DFT results

Q: What does WC give for MgS in P63mc (remark: doubtful: it includes the strain energy of another functional's geometry)?
A: The ΔH$_{f}$ is -1.4 eV per atom.
Experimentally, MgS (niningerite, Fm-3m) has a formation enthalpy of -348 kJ/mol (298.15 K).

Q: What does PBE give for ordered Mg$_{0.25}$Hg$_{0.75}$S$_{0.75}$Se$_{0.25}$ in Pm, no. 6 (-2% biaxial strain in the (001) plane)?
A: The volume per atom is 26 A^3/atom.

Q: What does rev-vdW-DF2 give for PdPtTeSe$_{3}$ in Pc, no. 7 (+2% biaxial strain in the (001) plane)?
A: The volume per atom is 23 A^3/atom.

Task: estimate the PET-OMat-S (machine-learned potential) result for Al$_{2}$WTi in Pmmm, no. 47 (+6.75% shear strain between [001] and [010]).
Answer: energy relative to the unstrained structure 22.63 meV per atom and σ$_{shear}$ 6.797 GPa

Q: What does PBE give for CuAgO in Cmme, no. 67 (+3.6% uniaxial strain along [001]) (remark: without LO-TO splitting)?
A: The maximum zone-center phonon frequency (no LO-TO splitting) is 650 cm⁻¹.

Q: What does MACE-MPA-0 (machine-learned potential) give for Pb3CdSn2Te6 in Amm2 (-3% biaxial strain in the (100) plane, other dimensions held)?
A: The energy relative to the unstrained structure is 20.86 meV per atom and the direction-averaged in-plane stress σ$_{ip}$ (positive for tension) is -3.672 GPa.

Q: What does MACE-MPA-0 (machine-learned potential) give for ordered MgSi$_{0.5}$Ge$_{0.5}$N$_{2}$ in Pc, no. 7 (+1.5% biaxial strain in the (010) plane)?
A: The energy relative to the unstrained structure is 5.020 meV per atom and the direction-averaged in-plane stress σ$_{ip}$ (positive for tension) is 4.593 GPa.

Q: What does PET-OMat-S (machine-learned potential) give for Ruddlesden–Popper Nb$_{2}$SrLi$_{2}$O$_{7}$ in I4/mmm, no. 139 (+1% biaxial strain in the (001) plane)?
A: The energy relative to the unstrained structure is 2.293 meV per atom and the direction-averaged in-plane stress σ$_{ip}$ (positive for tension) is 2.956 GPa.

Task: estimate the PBE result for HfSnO$_{4}$ in Cmmm, no. 65 (remark: without LO-TO splitting).
Answer: maximum zone-center phonon frequency (no LO-TO splitting) 738 cm⁻¹

Task: estimate the r2SCAN result for ordered Ge$_{0.25}$Si$_{0.75}$O$_{2}$ in C2, no. 5 (+1.6% uniaxial strain along [010]).
Answer: maximum distance from O to its first-shell neighbors 1.739 angstrom and average Poisson strain 0.001 %

Task: estimate the AM05 result for cristobalite-type BAsO$_{4}$ in I-4, no. 82.
Answer: calculated minimum vertical band gap 4.718 eV

Q: What does PBEsol give for Sn$_{3}$Mg in Cmmm, no. 65 (remark: doubtful: the k-mesh, or the interpolation on it, may be too coarse)?
A: The near-Fermi-level density of states (DOS, window half-width ≈ 0.2 eV) is 0.504 states/eV per atom and the Fermi-surface average of v$_{F}$ is 9.009 10⁵ m/s.